First-principles data

[DFT (PBEsol)] trigonal CsK5Bi2 [P3m1] (remark: doubtful): density of states N(E) averaged over approximately EF ± 0.2 eV = 0.539 states/eV per atom
[OFR2] cubic Co3Si [Pm-3m]: density of states N(E) averaged over approximately EF ± 0.2 eV = 1.306 states/eV per atom, Fermi-surface average of vF = 1.934 10⁵ m/s, spin polarisation near the Fermi level = -40.28 %, maximum local spin moment = 0.342 μB
[r²SCAN+rVV10] trigonal Pt3TeS2Se3 [P3m1]: density of states N(E) averaged over approximately EF ± 0.2 eV = 0.150 states/eV per atom
[r²SCAN+D3(BJ)] tetragonal CaAg2InS4 [I-42m]: density of states N(E) averaged over approximately EF ± 0.2 eV = 0.153 states/eV per atom
[vdW-DF3-opt1] tetragonal AgTi4 [I4/mmm]: density of states N(E) averaged over approximately EF ± 0.2 eV = 1.264 states/eV per atom
[DFT (PBEsol)] tetragonal MoPt3 [P4/mmm]: density of states N(E) averaged over approximately EF ± 0.2 eV = 0.777 states/eV per atom, Fermi-surface average of vF = 5.224 10⁵ m/s, orientationally averaged unscreened plasma frequency = 6.972 eV, ab-plane unscreened plasma frequency = 7.689 eV, Drude plasma frequency for light polarized along c = 5.252 eV, product of resistivity and electron mean free path, averaged over directions = 6.503 10⁻¹⁶ Ω m²
[PBEsol+D3(BJ)] tetragonal Ag2CuSbSe4 [I-42m], keeping the Ag2CuSbS4 lattice: density of states N(E) averaged over approximately EF ± 0.2 eV = 0.169 states/eV per atom
[OFR2] orthorhombic Ta3GaC [Cmcm]: density of states N(E) averaged over approximately EF ± 0.2 eV = 0.379 states/eV per atom
[r2SCAN meta-GGA] HgYAuGa [F-43m], on the lattice of MgYAuGa: density of states N(E) averaged over approximately EF ± 0.2 eV = 0.358 states/eV per atom
[vdW-DF-C09] LaRhAu2 [I4/mmm]: density of states N(E) averaged over approximately EF ± 0.2 eV = 0.201 states/eV per atom, Fermi-surface average of vF = 6.868 10⁵ m/s, GH = 45.99 GPa, polycrystalline Young's modulus (Hill) = 124.6 GPa, single-crystal elastic constant C11 = 179.4 GPa, single-crystal elastic constant C12 = 147.4 GPa
[N12] monoclinic Sn3Ge5 [Cm], (001) plane strained biaxially by +3%: density of states N(E) averaged over approximately EF ± 0.2 eV = 0.076 states/eV per atom
[optB88-vdW] orthorhombic ZrIrCu [Cmcm]: density of states N(E) averaged over approximately EF ± 0.2 eV = 0.549 states/eV per atom